Computed values

| crystal | method | remark | thermochemical reaction threshold ΔE(0 K) [eV] |
|---|---|---|---|
| TaF4(AsH3) + F⁻ channel of DEA to gaseous TaF5(AsH3) | ωB97M-V//ωB97X-D3(BJ) | not checked against measurements | 2.79 |